{"formula": "isolated neutral Ar–Sn atom pair", "case": "lowest state found, referenced to the free atoms", "xc": "scalar-relativistic Hartree-Fock", "remark": "not checked against measurements", "pair interaction energy at an interatomic distance of 2 Å [eV]": 4.306, "pair interaction energy at an interatomic distance of 2.2 Å [eV]": 2.223, "pair interaction energy at an interatomic distance of 2.4 Å [eV]": 1.175, "pair interaction energy at an interatomic distance of 2.6 Å [eV]": 0.631, "pair interaction energy at an interatomic distance of 2.8 Å [eV]": 0.341, "pair interaction energy at an interatomic distance of 3 Å [eV]": 0.183}
{"formula": "cyclo-C(CHCH)CHCHCHCHCH_ads at the Mo(111) surface", "xc": "optB88-vdW//rev-vdW-DF2", "remark": "the same calculation in rev-vdW-DF2 missed its lab check", "formation energy referenced to gas-phase CH4 and H2 [eV]": 6.43}
{"formula": "amorphous Ga-Zn oxide (Ga:Zn = 1:5)", "case": "O atom (neighbours Ga at 1.81 Å (which has 5 O), Ga at 1.83 Å (4 O), Zn at 1.92 Å (4 O); 3.01 Å from the defect) at an O vacancy holding one H (charge -1; as H on metal; the missing O was bonded to 2 Ga and 1 Zn; nearest metals Ga at 1.7 Å, Zn at 1.8 Å, Ga at 2.5 Å, Zn at 3.1 Å and Zn at 3.3 Å)", "xc": "r²SCAN", "remark": "such values missed their lab check; a learned potential made the glass; metals trap two of the electrons, and in HSE06 such forms are almost never as stable as charge +1", "¹⁷O quadrupole coupling C_Q (eQV_zz/h) [MHz]": 3.88, "η_Q": 0.47}
{"formula": "one platinum atom on free-standing graphene with a six-atom hole (one ring) whose 6 rim atoms each carry one hydrogen atom", "xc": "HSE06+rVV10 on r2SCAN+rVV10 geometries", "remark": "not checked against measurements", "barrier to cross the sheet from its landing position [eV]": 1.27}